Computed values

According to HSE06 hybrid DFT, ScRuSi (space group P-62m) has a density of states within about 0.2 eV of the Fermi level of 0.133 states/eV per atom.

According to r2SCAN meta-GGA, ScGaAl2O6 (space group P-3m1) has a lattice constant a of 3.140 Å and a lattice constant c of 11.66 Å.